First-principles data

Crystal  Space group  System  Method  Remark  Result
the reaction HfHCp(NH)* → HfH(Cp)* + NH* on Hf/N-terminated HfN(100)  -  -  RPBE//rev-vdW-DF2  this method puts whole depositions too far uphill  reaction energy (each species adsorbed separately) 1.77 eV
gas-phase dissociative ionization e⁻ + TiCl3(dmae) → TiCl2(dmae) + Cl⁺ + 2 e⁻  -  dmae: 2-dimethylaminoethoxo  PBE0-D3(BJ)//ωB97X-D3(BJ)  not checked against measurements  thermochemical threshold energy at 0 K 16.44 eV
amorphous InGaZnO_x (In/Ga/Zn molar ratio 1/1/4)  -  O atom (bonded to 2 In and 2 Zn; 2.88 Å from the defect) at an O vacancy holding one H (charge +1; as H on metal; the missing O was bonded to 2 In and 2 Zn; nearest metals In at 1.9 Å, Zn at 2.0 Å, Zn at 2.2 Å, In at 3.0 Å and Ga at 3.0 Å)  LAK on r2SCAN geometries  such values missed their lab check; a learned potential made the glass  quadrupole coupling C_Q of ¹⁷O 1.97 MHz
initially bare TiN(100), then modified (N replaced by O: 5.6 per nm²)  -  recoil ejection of TiO from the surface, kick along the outward normal to the group TiO as a whole with ligands that it shared with its neighbours, which has 3 Ti-N, 1 Ti-O and 4 O-Ti bonds to the surface and whose Ti lies 0.27 Å below the highest atom, 0.71 nm² cell at 0 K, one trajectory after a recoil of 11.17 eV  r2SCAN molecular dynamics  -  kinetic energy of the TiO along the normal (at 9.2 fs) 9.89 eV; kinetic energy of the TiO along the normal (at 19.35 fs) 8.04 eV; kinetic energy of the TiO along the normal (at 30.47 fs) 5.84 eV; kinetic energy of the TiO along the normal (at 43.15 fs) 3.88 eV; kinetic energy of the TiO along the normal (at 60.35 fs) 2.71 eV; kinetic energy of the TiO along the normal (at 79.23 fs) 1.76 eV
Al2O3 (amorphous, initially bare) after HCl adsorption to a surface coverage of 5.4 per square nanometer  -  1.11 nm² surface cell  HSE06//r2SCAN+rVV10  a rebuilt layer, which a real surface needn't reach; one patch of a glass that a learned potential made  lowest unoccupied level of the slab's upper half (relative to vacuum) -2.70 eV
Si(100)-(2×1), with one NH2 and one H on each dimer, and every NH2 on the same side of the row  -  etch step (*Si)2(*SiH)Si(NH2) + HF(g) + HF(g) → (*Si)2(*SiH)SiF + HF(g) + NH3(g) (HF replacing NH2, with a second HF as the proton's relay), 1.18 nm² cell  rev-vdW-DF2//r2SCAN+rVV10  not checked against measurements  co-adsorption energy of both molecules before reaction (negative if bound) -1.64 eV; reaction energy (from the separated reactants to the separated products) -0.79 eV; reaction energy (from the separated reactants to the adsorbed products, before desorption) -1.37 eV; desorption energy of both gaseous products 0.59 eV
P-4m2 InAlP2 doped with 1.4×10^21 cm^-3 S on P sites (6.25% substitution)  -  ordered alloy, periodically repeated neutral dopants, lattice constants fixed at the undoped r2SCAN values, no SOC  TASK on r2SCAN geometries  not checked against measurements  dopant scattering potential for electrons (rms matrix element times cell volume, between states 1.11 Å⁻¹ apart and 0.14 eV from the band edge) 65 eV Å³
orthorhombic MgZnO2  Pmc21  Pd interstitial defect, ordered phase of the alloy  DFT (r2SCAN)  this charge state isn't settled  distance from the Pd atom to its nearest neighbour, O (charge +2) 2.14 Å
GaN  -  Pt interstitial defect, charge +3, spin 1/2, about C1 symmetry, nucleus: Ga with 4 N at 1.89 to 1.99 Å and 1 Ga at 2.73 Å, 3.94 Å from the atom with the most spin  hybrid DFT (HSE06)  this charge is never the stable one  net spin on the atom (in its Voronoi cell) 0.012 electrons; net s spin on the atom (in its PAW sphere) 0.001 electrons; net p spin on the atom (in its PAW sphere) 0.009 electrons; net d spin on the atom (in its PAW sphere) 0.004 electrons
Si-N bond breaking by H2O, with assistance from H3PO4, in the water-solvated SiF3-NHBH2 cluster model of SiBN  -  3 added explicit waters, c(etchant) = 1 mol/L, along the associative path  LC-ωPBE-D3(BJ)/SMD//B3LYP-D4  this method missed its lab check; the change with temperature is unreliable; ωB97M-V's Si-N barriers are far below those from measured etch rates  log10 of the Eyring rate per bond in s⁻¹ (80 °C, 1 mol/L of etchant) 2.4; log10 of the Eyring rate per bond in s⁻¹ (160 °C, 1 mol/L of etchant) 2.3
monoclinic ZrO2  P21/c  Cl on O's site next to interstitial H, charge -1, at a 3-fold site of O, C1 symmetry, atom: the defect's H, with 2 Zr and 2 O as neighbours  DFT (r2SCAN)  -  on-site force constant (stiffest axis, with all other atoms held) 8.68 eV/Å²; on-site force constant (middle axis, with all other atoms held) 4.69 eV/Å²; on-site force constant (softest axis, with all other atoms held) 2.84 eV/Å²; harmonic zero-point energy with H less that with D 63 meV
(-111)-oriented monoclinic HfO2 after surface hydroxylation (2.3 × 10¹⁴ terminal and 2.3 × 10¹⁴ bridging OH groups/cm²)  -  Ga atom (in C2H6GaO; bonded to O and C, and to 2 O of the surface) of the adsorbed product of the step O-GaEt2* + H2O → O-GaEt(OH)* + C2H6 (earlier: GaEt3 binds at O-H and loses Et as C2H6), coverage = 0.76/nm2  r2SCAN on r2SCAN+rVV10 geometries  the product may have lower forms  Bader charge of Ga (ground state) 1.66 e; Bader charge of Ga (with the core hole, counting its charge) 2.01 e; adsorbate's gain of Bader electrons with the core hole (which overstates the charge transfer) 0.31
the reaction RhCp(CO)* → Rh(CO)* + (Cp)* on Rh(100)  -  -  harmonic transition-state theory on rev-vdW-DF2  this method missed its lab check on barriers  log10 of the backward rate constant in s⁻¹ (300 °C, per site at unit coverages) 5.1
Zn diffusion along the coincidence interface of Cu(111) with Ru(0001)  -  matched at 13:12 surface cells, rotated by 16.1°, Ru strained by -2.7% and -2.7%  DFT-PBEsol  the same calculation in r2SCAN missed its lab check; an idealized interface  energy of the substitutional Zn above the most stable state of Zn there 0.00 eV; energy of the pair of substitutional Zn and a vacancy on Cu sites above the most stable state of Zn there 0.86 eV; energy of the Zn interstitial or interstitialcy above the most stable state of Zn there 2.06 eV
hexagonal La2O3  -  pair made of Zr incorporated on the La sublattice and an O-site vacancy, charge +2, spin 1/2, on the O site with 4 La at a mean 2.39 Å, about C3v symmetry, nucleus: La with 6 O at 2.36 to 2.65 Å, with the most spin, mean of 3 alike  hybrid DFT (HSE06)  -  net spin on the atom (in its Voronoi cell) 0.199 electrons; net s spin on the atom (in its PAW sphere) 0.005 electrons; net p spin on the atom (in its PAW sphere) 0.012 electrons; net d spin on the atom (in its PAW sphere) 0.049 electrons; net f spin on the atom (in its PAW sphere) 0.009 electrons
bare, distorted (100) surface of cubic TaN  -  intact adsorbed MoOCl4, coverage = 0.65/nm2  r2SCAN on r2SCAN+rVV10 geometries  the thin slab distorts; the surface is metastable, as it has a lower form; partly dissociated, with a bond stretched by over 18%; at best metastable, as a reacted form is lower  work function with the adsorbate 4.95 eV